KZnBi (P63/mmc) | r2SCAN+rVV10 | mean Bader charge on potassium atoms: 0.77 e | mean Bader charge on zinc atoms: 0.11 e | mean Bader charge on bismuth atoms: -0.88 e
MgZr3Mn2 (P4/mmm) | r²SCAN | real permittivity ε′ at 633 nm: -4.3 | imaginary relative permittivity (2nk) at 633 nm: 20
Rb2UO4 (I4/mmm) | r²SCAN | n(Rb 4p) per atom summed over filled states: 5.9 | band center ε_4p − E_VBM of occupied Rb states: -9.71 eV | n(U 6d) per atom summed over filled states: 1.8 | band center ε_6d − E_VBM of occupied U states: -3.15 eV | n(U 5f) per atom summed over filled states: 2.5 | band center ε_5f − E_VBM of occupied U states: -1.92 eV
Hf2Zr3Zn3 (Immm) | r²SCAN | elastic constant C44: 12.9 GPa | elastic constant C55: 55.7 GPa | elastic constant C66: 48.6 GPa
Ag5Si2Te7 (C2) | r2SCAN+rVV10 | electric field gradient Vzz at Si: 1.93 ×10²¹ V/m² | ηQ(Si): 0.09
Ca2Rh5ZnP2 (P4/mbm) | r²SCAN | imaginary part of the dielectric constant due to interband transitions at 3 eV: 9.3 | imaginary part of the dielectric constant due to interband transitions at 5 eV: 6.9
Sc3Au4Zn (P4/mmm) | r²SCAN | mean Bader charge on scandium atoms: 1.67 e | mean Bader charge on gold atoms: -1.36 e | mean Bader charge on zinc atoms: 0.45 e
La2ZnAs4 (I-4m2) | r²SCAN | ⟨ε2^inter⟩ (800–2500 nm): 14
ordered Hf0.5Ti0.5Al (P4/mmm) | r²SCAN | bulk modulus B0: 114 GPa
Ca2Zn3In (Cm) | r²SCAN | plasma frequency: 4.23 eV | √⟨v_F²⟩: 6.12 ×10⁵ m/s | λ × ρ0: 18.4 ×10⁻¹⁶ Ω m² | smallest principal plasma frequency: 3.35 eV | largest intraband plasma frequency: 4.79 eV | product of resistivity and electron mean free path along the most favourable axis: 14.6 ×10⁻¹⁶ Ω m²
Ni4RhPt5 (P4/mmm) | r²SCAN | abs. cross section per particle volume (small sphere in water, 400–700 nm): 12 μm²/μm³ | abs. cross section per particle volume (small sphere in water, 700–1350 nm): 2.8 μm²/μm³
ordered Hf0.5Zr2.5Ru2 (P4/mmm) | r²SCAN | electric field gradient Vzz at Hf: 15.6 ×10²¹ V/m² | ηQ(Hf): 0.00 | Hf quadrupolar coupling constant CQ (absolute value): 1275 MHz | Hf NQR frequency ν_NQR (highest line): 273 MHz